Simulation summary

An O atom (bonded to 3 In and 1 Zn; 3.77 Å from the defect) at an O vacancy holding one H (charge -1; as H on metal; the missing O was bonded to 4 In; nearest metals In at 1.9 Å, In at 2.1 Å, In at 2.3 Å, In at 2.6 Å and Zn at 3.1 Å) in amorphous In-Zn oxide (In:Zn = 1:1) was studied in r2SCAN meta-GGA (remark: such values missed their lab check; a learned potential made the glass; it may ionize in a larger cell; metals trap two of the electrons, and in HSE06 such forms are almost never as stable as charge +1; the sign means little, as η is near 1), where its quadrupole coupling C_Q of ¹⁷O equals 2.04 MHz and its field-gradient asymmetry η equals 0.93.
One Xe atom in p-OSG (SiCOH) with 2 CH3 per 3 Si (cell composition Si27C18O45H54) (single-cell bottleneck, center-to-nearest-atom distance 2.98 Å in the pristine glass, closest approach 3.35 Å between Xe and H, evaluated at the transition state) was studied in r²SCAN+rVV10 (remark: the glass is a bond-switching model), where its harmonic wavenumber of the guest with the glass held still (highest mode) equals 30 cm-1 and its harmonic wavenumber of the guest with the glass held still (2nd highest mode) equals 20 cm-1.
A C atom (bonded to H and 2 C) of intact adsorbed hexafluoroacetylacetone (enol) on clean TiN(100) surface (θ = 0.86 nm⁻²) was studied in r²SCAN on r²SCAN+rVV10 geometries (remark: at best metastable, as a reacted form is lower), where its Bader charge of C (ground state) equals 0.07 e, its Bader charge of C (with the core hole, counting its charge) equals -1.24 e and its adsorbate's gain of Bader electrons with the core hole (which overstates the charge transfer) equals 0.73.
Within GGA-PBEsol, substitutional Ta (Rh site) at the 1/2⟨110⟩ dislocation of edge character in rhodium (Fm-3m) (b = 1/2⟨110⟩, line direction ⟨112⟩, slip plane (111), defect spacing of 9.3 Å along the line) is found to have a distance from Ta to its nearest atom (in the bulk) of 2.68 Å and a Löwdin charge of Ta (in the bulk) of 0.23 e.
Within optB86b-vdW, a 5-layer stack of MoS2 in AbA BaB CbC BaB AbA stacking (site letters run upward through the stack, cations lowercase and anions uppercase) (remark: not checked against measurements) is found to have a valence band maximum relative to the vacuum above of -5.527 eV and a conduction band minimum relative to the vacuum above of -4.547 eV.
A H interstitial defect (H_{i}) in molybdenum disilicide (I4/mmm) was studied in r²SCAN + defect scattering theory (remark: not checked against measurements; only the initial slope, as a whole at.% may add far less; may not be converged with the cell's size), where its residual resistivity in the dilute limit (averaged over directions) equals 12.7 μΩ cm per at.%, its residual resistivity in the dilute limit (along a) equals 14.1 μΩ cm per at.% and its residual resistivity in the dilute limit (along c) equals 9.81 μΩ cm per at.%.
t-phase (P42/nmc) Hf0.5Zr0.5O2 with Y and Ge dopants on 6.25% and 3.12% of the cation sites and compensating vacancies on 1.56% of the O sublattice (fully relaxed, single Zr15Hf14Y2GeO63 SQS) was studied in r²SCAN+rVV10, where its effective coordination number of Ge equals 4.0, its mean bond length of Ge equals 1.787 Å, its effective coordination number of O equals 3.3 and its mean bond length of O equals 2.133 Å.
Within ωB97M-V//ωB97X-D3(BJ), gaseous BMe(OH)2 (name: dihydroxy(methyl)borane) is found to have a O 2p share of the orbital emptied by vertical ionization of 63 %, a C 2p share of the orbital emptied by vertical ionization of 24 %, a H 1s share of the orbital emptied by vertical ionization of 4 % and a root-mean-square radius of the orbital emptied by vertical ionization of 1.6 Å.